Computed values

Within DFT-r2SCAN, an O vacancy with added 2 F near the interface of amorphous Al2O3 on amorphous InGaZn4O7 (0.4 Å into the amorphous Al2O3 from interface 2) (remark: one site in one model; a nearby site is lower; a lower state of another sort isn't counted; includes a wider rearrangement of the stack; an unsure charge correction; a lower structure may be missing; not checked against measurements) is found to have a passivation energy with respect to molecular F2 for E_F at midgap of amorphous InGaZn4O7 (exothermic < 0) of -6.73 eV and a reaction energy of defect + 2 HF → passivated defect + H2 (negative if exothermic), Fermi level at mid-gap of amorphous InGaZn4O7 of -1.10 eV.

Within transition-state theory on r²SCAN+rVV10, MoOF4 adsorbed on a full inhibitor layer of bis(dimethylamino)dimethylsilane (bound by SiMe2(NMe2)2 → SiC4H12N* + C2H6N*; 1.3 per nm²), less one molecule per cell, on clean W(110) (1.48 nm² cell) (remark: not checked against measurements; with estimated vibrations) is found to have an Arrhenius activation energy of molecular desorption at 400 °C of 4.53 eV, a log10 of the pre-exponential factor for molecular desorption in s⁻¹ at 400 °C of 18.5, a lg(k_des/s⁻¹), molecular desorption, T = 250 °C of -25.2, a lg(k_des/s⁻¹), molecular desorption, T = 400 °C of -15.4 and a lg(k_des/s⁻¹), molecular desorption, T = 550 °C of -9.3.

Within harmonic transition-state theory on RPBE//rev-vdW-DF2, CF2CCHC(CF2)O_ads → CFCCHC(CF2)O_ads + F_ads on aluminum-terminated theta-phase CuAl2(001) is found to have a log10(k_f/s⁻¹) at 200 °C of 10.7, a log10(k_f/s⁻¹) at 300 °C of 11.0, a log10(k_f/s⁻¹) at 400 °C of 11.3 and a log10 k_b (s⁻¹ per site, unit coverages) at 300 °C of -6.5.

The reaction Si-O + H2O → Si-OH + H-O of one molecule with one Si-O bond in amorphous Y2Si2O7 (at one 1.62 Å bond picked for a low transition state, with the attacked Si bonded to 4 O, and the leaving O to 1 Si and 2 Y at angles of 94° and 126° to the bond) was studied in r²SCAN+rVV10 (remark: a learned potential made the glass; other bonds change too; the attacked bond doesn't fully break), where its zero-point energy correction to the transition-state energy relative to the free gas and the empty glass equals 0.09 eV and its ZPE correction to the reaction energy (from the gas-phase molecule and pristine glass) equals 0.14 eV.

Within transition-state theory on r²SCAN+rVV10 with PBEsol's prefactor, an isolated Cu adatom at an W-alloyed A-type step edge on Cu(111) (W in alternate edge sites) (remark: this method missed its lab check on barriers; the slab's magnetism may be an artefact; the added element's arrangement is assumed; the prefactor is assumed, and may be tenfold off) is found to have an exchange rate per path for step descent at 25 °C of 8.4e+09 s⁻¹, an exchange rate per path for step descent at 100 °C of 2.5e+10 s⁻¹ and an exchange rate per path for step descent at 250 °C of 9e+10 s⁻¹.

Within LAK ΔSCF on r²SCAN geometries, an In atom (neighbours O at 2.15, 2.17, 2.19 and 2.24 Å; H at 1.80 Å; nearest metal Zn at 2.96 Å; 1.8 Å from the defect) at interstitial H (charge -1; as H on metal; nearest metals In at 1.8 Å, Zn at 2.3 Å, Zn at 2.7 Å, Zn at 2.9 Å and Zn at 3.0 Å) in amorphous indium zinc oxide with an atomic In:Zn ratio of 1:1 (remark: not checked against measurements; a learned potential made the glass; usually not the lowest form at this charge; includes a lasting rearrangement of the glass; without the cell's charged background, about 0.2 eV higher per unit of positive charge) is found to have a XPS chemical shift ΔE_b of the In 3d level relative to its mean in the defect-free film of -0.30 eV.

Within PBEsol ΔSCF on r²SCAN+rVV10 geometries, a surface Zr atom (bonded to 7 O; 2.7 Å below the surface's top heavy atom; one of 9 alike) of hydroxyl-covered m-ZrO2(-111) with terminal OH at 2.3/nm², bridging OH at 2.3/nm² and H2O at 2.3/nm² (remark: its lab check passed, but had no case like this; its calibration, in a metal, may not carry over; less sure for a transition metal in a compound) is found to have a Zr 3d5/2 XPS binding energy on the vacuum scale with single-line experimental calibration of 186.00 eV.

A pair made of O on a lattice site and N on a lattice site in diamond (C) (charge +1, C3v symmetry) was studied in DFT-r2SCAN, where its average N–C bond length over 3 bonds to the defect N equals 1.456 Å, its average O–C bond length over 3 bonds to the defect O equals 1.515 Å and its total spin magnetic moment equals 0 μB.

MeNH2 adsorbed on bare anatase TiO2(101) (coverage 0.86 per nm², intact) was studied in rev-vdW-DF2//r²SCAN+rVV10, where its E_ad (negative values indicate attraction to the surface) equals -1.32 eV.

An O atom (bonded to 2 Ga and 1 Zn; 2.78 Å from the defect) at an O vacancy holding one H (charge +1; as H on metal; the missing O was bonded to 2 Ga and 1 Zn; nearest metals Ga at 2.0 Å, Ga at 2.0 Å, Zn at 2.9 Å, Ga at 3.2 Å and Ga at 3.3 Å) in amorphous In-Ga-Zn-O (In:Ga:Zn = 1:3:2) was studied in HSE06 on r²SCAN geometries (remark: such values missed their lab check; a learned potential made the glass), where its ¹⁷O quadrupolar coupling constant C_Q equals 5.29 MHz.

F replacing C in 4H-SiC (4H polytype, hexagonal (h) C site, charge +1, F relaxed off the site, no free-carrier scattering, 1e20 defects/cm³) was studied in HSE06 (partly with r²SCAN force constants) + T-matrix and Boltzmann transport (remark: the same calculation in r2SCAN missed its lab check on dopants that give free carriers; the defect's scattering is probably a little low; from a small supercell, whose images affect the defect strongly), where its κ_L (⊥ c, 300 K) equals 176 W m⁻¹ K⁻¹ and its lattice thermal conductivity along the c axis at 300 K equals 152 W m⁻¹ K⁻¹.

Li on Mg's site next to a vacancy of O in MgO in Fm-3m (in its lowest form at each charge) was studied in DFT-r2SCAN (remark: not checked against measurements), where its trap level E_t − E_v (0/-1) equals 3.77 eV, its pressure coefficient of the (0/-1) charge transition level with respect to the valence band edge equals 9 meV/GPa and its ∂(E_CBM − ε(0/-1))/∂P equals 52 meV/GPa.

wurtzite GaN with 33.3% Y on the cation sublattice ((0001) film at +3% biaxial strain, one quasi-random Ga32Y16N48 cell, uniform polarization reversal through the layered hexagonal structure) was studied in HSE06 on r²SCAN+rVV10 geometries, where its calculated band gap E_g (at the transition state) equals 2.32 eV.

orthorhombic Rh2Si in #62 (r2SCAN structure, axes b < a < c) was studied in r²SCAN + Boltzmann transport with a constant mean free path (remark: this method missed its lab check; the bands' parts of the mean Hall coefficient nearly cancel, so unequal scattering could change even its sign), where its ordinary Hall coefficient R_0 at 295 K in a weak field parallel to a (negative for electron-like carriers) equals 0.212 ×10⁻¹⁰ m³/C, its ordinary Hall effect (OHE) coefficient in a weak b-axis magnetic field at 295 K (negative for electrons) equals -2.12 ×10⁻¹⁰ m³/C, its ordinary part of the weak-field Hall coefficient at 295 K for H//c (R_H < 0 if electron-like) equals -3.27 ×10⁻¹⁰ m³/C and its directionally averaged low-field Hall coefficient R_0 at T = 295 K equals -1.73 ×10⁻¹⁰ m³/C.

a 4-atom ruthenium cluster supported on monolayer HfS2 in the 1T phase (lowest flat-lying form) was studied in r²SCAN+rVV10 (remark: the flat form isn't level), where its shortest Ru-Ru distance in the cluster equals 2.40 Å, its shortest distance to a surface S atom equals 2.30 Å, its overall charge state of the cluster from Bader charge analysis equals 0.34 e, its net spin magnetisation of the cluster by Hirshfeld partitioning equals 3.3 μB and its cluster/support interaction energy with the isolated cluster kept at its adsorbed geometry (positive for attraction) equals 11.18 eV.

Sc on Hf's site in monoclinic HfO2 in P21/c (charge 0, spin 1/2, about C1 symmetry, nucleus: Sc with 7 O at 2.05 to 2.33 Å, part of the defect, 2.19 Å from the atom with the most spin) was studied in DFT-HSE06 (remark: not checked against measurements; a lower, rearranged state exists), where its eQV_zz/h at the ⁴⁵Sc nucleus equals -12.4 MHz and its asymmetry of the EFG tensor equals 0.11.

cerium-doped Hf0.5Zr0.5O2 in the polar Pca2_1 phase, Ce on 6.25% of cation sites (stress-free, one quasi-random Hf15Zr15Ce2O64 cell) was studied in DFT-HSE06 (remark: not checked against measurements), where its average ion-clamped dielectric constant ε_∞ equals 4.62.

Within ωB97M-V/SMD//B3LYP-D4, the aqueous Ge(GeH3)F2–H + F⁻ reaction (Ge–H scission, cluster model of germanium) (3 further explicit waters, etchant at 1 mol/L, an alternative to the lowest path found, associative path) (remark: this method missed its lab check; rough, as a constrained structure stands in for a saddle; ωB97M-V's barriers for Ge and SiGe are far above those from measured etch rates) is found to have an effective activation Gibbs energy at 25 °C (maximum rise above the lowest preceding minimum, reactants included) of 142.8 kJ mol⁻¹.

m-phase HfO2 (P21/c) with a cerium content of 6.25% of all cations (clamped to the polar phase's (001) plane at -2% biaxial strain, in its own lowest orientation, one quasi-random Hf30Ce2O64 cell) was studied in r²SCAN+rVV10, where its effective CN of Ce equals 6.6, its mean Ce bond length equals 2.226 Å, its effective CN of Hf equals 6.7, its mean Hf bond length equals 2.110 Å, its effective CN of O equals 3.4 and its mean O bond length equals 2.115 Å.

Within RPBE, a single Cu atom adsorbed on Ir(111) at a biaxial strain of −3% (remark: not checked against measurements) is found to have a lowest hopping diffusion barrier of 0.124 eV.

An ordered monolayer of the thiol C12H26S (R-SH → RS* + ½ H2, R = dodecyl) on bare Ag(111) (4.63 molecules per nm², 1 per cell) was studied in BEEF-vdW on rev-vdW-DF2 geometries (remark: not checked against measurements; without the metal adatoms that real thiolates bind), where its reaction energy per molecule relative to the uncoated surface and gas-phase molecules (negative = favorable) equals -1.07 eV.

substitutional Mo on Al sites at the Σ3 (112)[1-10] STGB in CsCl-structured RuAl (2.29 solute atoms per nm²) was studied in LAK + Landauer transport (remark: the same calculation in r2SCAN missed its lab check on pure metals' clean boundaries; may not be converged), where its solute-induced increase in specific grain boundary resistance equals 0.158 fΩ m², its resistance-area product equals 0.855 fΩ m², its 1 − T̄ (T̄ = mean electron transmission probability) equals 53.9 % and its area-normalised Landauer conductance, G/A equals 0.6298 ×10¹⁵ S/m².

Within harmonic transition-state theory on RPBE//rev-vdW-DF2, the reaction Ti(C2H5)CpCl2* + H* → TiCpCl2* + C2H6* on Al-terminated Al3Ti(110) (remark: the barrier may be far too high, as the path may not begin at the reactant's lowest pose; the path may not begin at the reactant's pose) is found to have a log10 k_b (s⁻¹ per site, unit coverages) at 300 °C of -10.2.

Within DFT-HSE06, substitutional H on the S site in freestanding 1T-ZrS2 monolayer (remark: a shallow level, mostly set by the cell's size; depends on the cell's size; such values missed their lab check) is found to have a trap level E_t − E_v (+1/0) of 1.81 eV, a trap depth E_c − E_t (+1/0) of 0.24 eV and a position of the +1/0 defect transition level relative to E_vac of -5.30 eV.

Within HSE06-D3(BJ)//r²SCAN+rVV10, the reaction O-SiMe3* + Sn(NMe2)4 → O-Sn(NMe2)3* + SiMe3(NMe2) (inhibitor's displacement; following O-H* + SiMe3(NMe2) → O-SiMe3* + HNMe2; the grafted Si is bonded to one O of the surface) on silanol-terminated SiO2(101) in the α-cristobalite structure, α_OH = 4.9 OH/nm² (single silanols only) (1.63 nm² cell) (remark: not checked against measurements; a lower path may exist; includes a rearrangement after desorption) is found to have an overall reaction barrier, maximum energy rise from any state to a subsequent state, including product desorption of 2.51 eV.

Interstitial C next to interstitial O in diamond cubic Si in Fd-3m (net spin 1 μB at charge +1 and 0 μB at charge 0) was studied in HSE06 + one-dimensional multiphonon theory (remark: other routes probably dominate; such values missed their lab check badly, and real capture can be far faster), where its electron capture cross section by direct multiphonon emission at 300 K for the defect in charge state +1 equals 4.4e-22 cm², its electron capture cross section by direct multiphonon emission at 150 K for the defect in charge state +1 equals 3.5e-23 cm², its electron capture cross section by direct multiphonon emission at 450 K for the defect in charge state +1 equals 5.6e-21 cm², its C_n (300 K, direct multiphonon capture, defect charge q = +1 before capture) equals 9.2e-15 cm³/s, its apparent activation energy for thermally activated electron capture, from σ_n(T) near 300 K, capture at charge +1 equals 0.14 eV and its hole capture cross-section σ_p at 300 K via direct multiphonon emission, defect charge q = 0 before capture equals 8.3e-17 cm².

a 5-atom Ir cluster on bare GaN(10-10) (lowest heaped or upright form) was studied in r²SCAN+rVV10, where its shortest Ir-Ir distance in the cluster equals 2.36 Å, its shortest distance to a surface N atom equals 2.08 Å, its overall charge state of the cluster from Bader charge analysis equals -0.10 e, its net spin magnetisation of the cluster by Hirshfeld partitioning equals 3.0 μB and its cluster/support interaction energy with the isolated cluster kept at its adsorbed geometry (positive for attraction) equals 9.56 eV.

the gas-phase reaction NbCl5(PH3) → NbCl5 + PH3 was studied in PBE0-D3(BJ), where its d(Nb-P) to the leaving ligand in the reactant equals 2.704 Å, its total Mayer-Wiberg bond order to the leaving ligand equals 0.44, its relaxed force constant of the cleaved bond, before cleavage equals 76 N/m, its QTAIM charge of the leaving ligand in the reactant equals 0.17 e and its electronic dissociation energy with fragments kept at their geometries in the reactant equals 103 kJ mol⁻¹.

the gas-phase abstraction TaH3Cp2 + OH → TaH2Cp2 + H2O was studied in PBE0-D3(BJ)//ωB97X-D3(BJ) (remark: the same calculation in ωB97M-V missed its lab check on transition metals' reaction enthalpies; strong spin-orbit coupling is left out), where its reaction enthalpy ΔH_r (298 K) equals -222.7 kJ mol⁻¹.

Hf0.5Zr0.5O2 in the tetragonal P42/nmc structure with Lu replacing 12.5% of the cations, charge-balanced by vacancies on 3.12% of the O sites (stress-free, one quasi-random Hf14Zr14Lu4O62 cell) was studied in DFT (LDA) (remark: the same calculation in r2SCAN+rVV10 missed its lab check), where its average low-frequency dielectric constant at constant strain equals 30.6, its minimum principal value of the static relative permittivity tensor at fixed strain equals 25.9, its intermediate principal clamped static permittivity ε^S equals 31.2 and its largest principal static relative permittivity ε^S equals 34.7.

Within DFT-r2SCAN, an O atom (bonded to 1 In and 3 Zn at 1.93 to 2.15 Å) in amorphous indium zinc oxide with an atomic In:Zn ratio of 1:3 (defect-free, quenched sample 1) (remark: such values missed their lab check; a learned potential made the glass) is found to have a ¹⁷O quadrupolar coupling constant C_Q of 1.77 MHz and an asymmetry η_Q of the quadrupole coupling tensor of 0.75.

As on Al's site in alpha-Al2O3 in R-3c (neutral, 1e20 defects/cm³) was studied in r²SCAN + T-matrix and Boltzmann transport (remark: this method missed its lab check), where its mean phonon-defect scattering rate at 2 THz (mass perturbation only) equals 0.26 ns⁻¹, its mean phonon-defect scattering rate at 3 THz (mass perturbation only) equals 1.8 ns⁻¹, its mean phonon-defect scattering rate at 4 THz (mass perturbation only) equals 9.2 ns⁻¹, its mean phonon-defect scattering rate at 6 THz (mass perturbation only) equals 160 ns⁻¹, its mean phonon-defect scattering rate at 8 THz (mass perturbation only) equals 88 ns⁻¹ and its mean phonon-defect scattering rate at 12 THz (mass perturbation only) equals 40 ns⁻¹.